Calculated properties

Compound	Symmetry	Case	Method	Remark	Result	measured
PbCO₃	Pmmn	under 4 GPa pressure	r²SCAN+rVV10	-	computed smallest direct gap 4.332 eV	PbCO3 (Pnma) at ambient pressure: band gap 4.4 eV
Au₂MgCaSi₂	P3̄m1	-	PET-OMat-S (machine-learned potential)	-	elastic constant C44 23.69 GPa; Poisson's ratio (Hill average) 0.312; longitudinal speed of sound in a polycrystal 3.918 km/s; transverse speed of sound in a polycrystal 2.047 km/s; elastic Debye temperature 253.7 K	-
PbPt₆Ta	Amm2	-	hybrid DFT (HSE06)	-	computed band gap 0.0 eV	-
Co₅Ta₄	I4/mmm	-	DFT (r2SCAN)	-	density of states within about 0.2 eV of the Fermi level 1.019 states/eV per atom	-
NbNi	Pm3̄m	-	DFT (r2SCAN)	without LO-TO splitting	top optical phonon 127 cm⁻¹	-
VSi	Fm3̄m	-	RPA@r²SCAN	-	energy of formation 0.1 eV per atom	-
CdBaAsF	P4/nmm	-1.5% uniaxial deformation along [001]	DD-RSH-CAM	-	computed band gap 1.8 eV	-
NbRb₃O₄	I4̄2m	-	vdW-DF-C09	-	hole mass (harmonic mean over directions) 3.572 m_e	-